- B1 Li1 Rb2 S3 in C2: r2SCAN+rVV10 mean Bader basin volume V_Bader of Rb 28.7 Å^3, mean Bader basin volume V_Bader of Li 3.6 Å^3, mean Bader basin volume V_Bader of B 4.8 Å^3, mean Bader basin volume V_Bader of S 36.3 Å^3